[DFT (PBEsol)] amorphous SiO2 with 4.1 OH per nm², band of the Si-O stretch of OH bonded to Hf and Si (one mode per cell) at the reacting site after the step O-H* + O-Hf(OMe)3* → (O)2Hf(OMe)2* + MeOH (earlier: Hf(OMe)4 monomer binds at O-H and loses OMe as MeOH), 1.5 nm² cell (remark: not checked against measurements; one small patch, and a learned potential made the glass; the product may have lower forms): absolute IR intensity A per cell (E-field perpendicular to the surface) = 33 km/mol